Simulation summary

According to ωB97M-V//ωB97X-D3(BJ), the gas-phase ion-pair formation e⁻ + La(iPr-fmd)2 → La(iPr-fmd)⁺ (rearranged) + iPr-fmd⁻ + e⁻ (iPr-fmd: N,N'-diisopropylformamidinato) (remark: not checked against measurements) has a thermochemical threshold at 0 K of 7.30 eV.